Computed values

r²SCAN predicts that GaBAs$_2$ in P3m1, #156 has a cell volume per atom of 18 Å³/atom.
r²SCAN gives CeRuSn in C2/m, #12 a cell volume per atom of 23 Å³/atom.
PBEsol predicts that CsSnS$_3$ in P$\bar{1}$, #2 has a cell volume per atom of 31 Å³/atom.
rev-vdW-DF2 predicts that Zr$_2$BrCl$_3$I$_4$ in P1, #1 has a cell volume per atom of 35 Å³/atom.
PET-OMat-S (machine-learned potential) gives Pb$_2$SeTe in Pmm2, #25 a cell volume per atom of 33 Å³/atom.
r²SCAN gives Zr$_5$TaZn$_4$ in P4/mmm, #123 a cell volume per atom of 19 Å³/atom.
MACE-MPA-0+D3(BJ) (machine-learned potential) gives MgZn$_2$Te$_3$ in I$\bar{4}$m2, #119 a cell volume per atom of 30 Å³/atom.
r2SCAN-L gives W2Pd12InGa in I4/mmm a cell volume per atom of 15 Å³/atom.
r2SCAN+rVV10 gives PtSe$_2$Br$_2$ in C2/m, #12 a cell volume per atom of 25 Å³/atom.
PBEsol predicts that Pt$_2$ZnGe$_2$ in P$\bar{3}$m1, #164 has a cell volume per atom of 17 Å³/atom.
EAM (force field) predicts that CoCu$_2$Al$_4$ in Cm, #8 has a cell volume per atom of 15 Å³/atom.
HSE06 predicts that Hf$_7$Ta in Im$\bar{3}$m, #229 has a cell volume per atom of 22 Å³/atom.
PET-OMat-S (machine-learned potential) predicts that Li2CaAg2P2 in R-3m has a cell volume per atom of 18 Å³/atom.
PBEsol gives AuBi$_2$Sb in R$\bar{3}$m, #166 a cell volume per atom of 28 Å³/atom.
r²SCAN predicts that In$_2$SnSe in I$\bar{4}$2d, #122 has a cell volume per atom of 33 Å³/atom.
PBEsol predicts that AlGaTeSe$_4$ in I$\bar{4}$, #82 has a cell volume per atom of 25 Å³/atom.
HSE06 gives Ca$_2$Nb$_4$Ir$_3$Pt in Amm2, #38 a cell volume per atom of 21 Å³/atom.
HSE06+D3 gives Ga$_8$Te$_3$Se$_5$ in Cm, #8 a cell volume per atom of 27 Å³/atom.
HSE06 predicts that Ag$_4$Au$_4$Al in Cm, #8 has a cell volume per atom of 17 Å³/atom.
PBEsol predicts that Ta$_2$Ti$_3$WRu$_6$ in Immm, #71 has a cell volume per atom of 15 Å³/atom.
PET-OMat-S (machine-learned potential) gives V$_3$Cr in Immm, #71 a cell volume per atom of 13 Å³/atom.
r²SCAN predicts that Pd2AuTe6 in P-31m, #162 has a cell volume per atom of 25 Å³/atom.
PBEsol predicts that Cu$_2$Ni$_2$Zn$_4$SiGe in P2/m, #10 has a cell volume per atom of 13 Å³/atom.
PET-MAD-S 1.6 (machine-learned potential) predicts that SrPd in P2$_1$/m, #11 has a cell volume per atom of 27 Å³/atom.